Simulation summary

DFT-r2SCAN run on HfSi3O8 in Immm finished: avg. distance from Si to its 6 NNs = 1.820 Å